Computed values

BiTeS in C2/m / r2SCAN with spin–orbit coupling (remark: The undoped crystal's own electrons and holes change the coefficient by 10 μV/K or more up to 10²⁰ per cm³ at 300 K, up to 10²⁰ at 600 K and up to 10²¹ at 900 K, and the second set's often at heavier doping and lower temperature too. Those values, of which some even have their sign reversed, hang on the overlap, and on giving electrons and holes the same relaxation time. r2SCAN can close a real gap. HSE06 gives these bands no gap) / undoped Seebeck coefficient (300 K): -77 μV/K / undoped Seebeck coefficient (600 K): -111 μV/K / undoped Seebeck coefficient (900 K): -116 μV/K